Ni2In3 (P-3m1), Ru substituting for Ni, 1 in 12 | r2SCAN | lattice parameter a: 4.400 Å | cell length c: 5.304 Å | mean dopant–neighbour distance over the 11 closest atoms: 2.786 Å | relative change in volume per atom: 1.083 %
WTiIr2O8 (Cmm2, orthorhombic) | r2SCAN | lattice parameter a: 6.632 Å | b-axis lattice constant: 6.720 Å | cell length c: 5.915 Å
RhCo (P-3m1) | PBEsol | lattice parameter a: 2.604 Å | cell length c: 12.44 Å | crystal density: 11.04 g/cm³ | average distance from each atom to its closest neighbor: 2.508 Å | smallest interatomic separation: 2.440 Å
IrRhCoCu (P3m1, trigonal) | PBEsol | lattice parameter a: 2.644 Å | cell length c: 8.366 Å
YPdSn (P31m, trigonal) | r2SCAN | lattice parameter a: 7.497 Å | cell length c: 4.016 Å
Sc2S2Se (Immm, orthorhombic) | HSE06 | lattice parameter a: 3.758 Å | b-axis lattice constant: 5.103 Å | cell length c: 11.89 Å | crystal density: 3.393 g/cm³ | average distance from each atom to its closest neighbor: 2.584 Å | smallest interatomic separation: 2.556 Å
Nb4VGe3 (I4/mcm, tetragonal) | r2SCAN | lattice parameter a: 10.11 Å | cell length c: 5.014 Å | crystal density: 8.309 g/cm³ | average distance from each atom to its closest neighbor: 2.611 Å | smallest interatomic separation: 2.507 Å
Cs2SrCdAs2 (P-4m2, tetragonal) | HSE06 | lattice parameter a: 5.022 Å | cell length c: 8.607 Å
Ti2MnIn (P4/mmm, tetragonal), Zn_In, 1 out of 8 | r2SCAN | lattice parameter a: 3.071 Å | cell length c: 6.664 Å | mean dopant–neighbour distance over the 12 closest atoms: 2.928 Å | relative change in volume per atom: -1.348 %
MnAu2Ag (I-4m2), Ni substituting for Ag, 1 in 9 | r2SCAN | lattice parameter a: 4.002 Å | cell length c: 8.332 Å | mean dopant–neighbour distance over the 12 closest atoms: 2.806 Å | relative change in volume per atom: -1.264 %
AgHgF6 (P-1) | PBEsol | lattice parameter a: 5.755 Å | b-axis lattice constant: 5.760 Å | cell length c: 5.791 Å
Co4N (Pm-3m), Mg substituting for Co (12-fold site), 6.25% Mg | PBEsol | lattice parameter a: 3.691 Å | mean dopant–neighbour distance over the 12 closest atoms: 2.708 Å | relative change in volume per atom: 1.752 %
Y6RuRh5 (Cmmm) | r2SCAN | lattice parameter a: 4.827 Å | b-axis lattice constant: 14.48 Å | cell length c: 6.812 Å | crystal density: 8.013 g/cm³ | average distance from each atom to its closest neighbor: 2.947 Å | smallest interatomic separation: 2.941 Å
In2Ga6As5Sb3 (P3m1, trigonal), Ge_As (site 3 of 5), 1 out of 15 | r2SCAN | lattice parameter a: 4.173 Å | cell length c: 28.02 Å | mean dopant–neighbour distance over the 4 closest atoms: 2.464 Å | relative change in volume per atom: -0.236 %
BiO2 (P-1), Cr substituting for Bi (6-fold site), 1 in 12 | r2SCAN | lattice parameter a: 5.133 Å | b-axis lattice constant: 5.588 Å | cell length c: 6.591 Å | mean dopant–neighbour distance over the 6 closest atoms: 1.914 Å | relative change in volume per atom: -2.111 %
A15 V3Pd (Pm-3n), Fe substituting for Pd, 12.5% Fe | r2SCAN | lattice parameter a: 4.761 Å | mean dopant–neighbour distance over the 12 closest atoms: 2.591 Å | relative change in volume per atom: -1.243 %
Ti2GaC MAX phase (P63/mmc), Pt substituting for Ti, 1 in 16 | r2SCAN | lattice parameter a: 3.059 Å | cell length c: 13.33 Å | mean dopant–neighbour distance over the 3 closest atoms: 2.232 Å | relative change in volume per atom: -0.834 %
CsAlTe2 (C2/c, monoclinic) | r2SCAN | lattice parameter a: 8.323 Å | b-axis lattice constant: 13.48 Å | cell length c: 6.570 Å | crystal density: 4.086 g/cm³ | average distance from each atom to its closest neighbor: 2.976 Å | lattice parameter β (conventional cell): 113.7 deg
LiBi3O4At2 (C2, monoclinic), N_O, 1 out of 12 | r2SCAN | lattice parameter a: 5.605 Å | b-axis lattice constant: 14.30 Å | cell length c: 5.600 Å | mean dopant–neighbour distance over the 4 closest atoms: 2.171 Å | relative change in volume per atom: 2.614 %
zircon-type lutetium orthovanadate, Yb_Lu, 1 out of 6 | r2SCAN | lattice parameter a: 7.021 Å | cell length c: 6.217 Å | mean dopant–neighbour distance over the 8 closest atoms: 2.333 Å | relative change in volume per atom: 0.169 %
BaV2P2 (I4/mmm), Mo substituting for V, 1 in 10 | r2SCAN | lattice parameter a: 3.812 Å | cell length c: 13.66 Å | mean dopant–neighbour distance over the 8 closest atoms: 2.572 Å | relative change in volume per atom: 0.471 %
Sc6Sn2Si (P31m), Ti substituting for Sc (12-fold site), 1 in 18 | PBEsol | lattice parameter a: 7.624 Å | cell length c: 3.842 Å | mean dopant–neighbour distance over the 12 closest atoms: 3.076 Å | relative change in volume per atom: -1.176 %
AgTeF6 (Fm-3m, cubic) | r2SCAN | lattice parameter a: 8.599 Å | crystal density: 3.650 g/cm³ | average distance from each atom to its closest neighbor: 2.028 Å | smallest interatomic separation: 1.988 Å
ordered GaTe0.5S0.5, Zn_Ga (next to 1 Ga and 3 Te) in a sheet, 1 out of 18 | r2SCAN | lattice parameter a: 3.818 Å | thickness between the outermost atoms: 4.910 Å | mean dopant–neighbour distance over the 4 closest atoms: 2.570 Å | per-atom area change ΔA/A0: -1.892 %